Experiment gives AlN (F-43m) a band gap of 5.34 eV (zincblende). We ran PBEsol on cubic aluminium nitride in No. 216 and found that its theoretical band gap is 3.18 eV.

We ran RPBE on trigonal silicon dicarbide in No. 164 (remark: doubtful: the gap is so narrow that the bands may be crossed or inverted) and found that its theoretical band gap is 0.13 eV.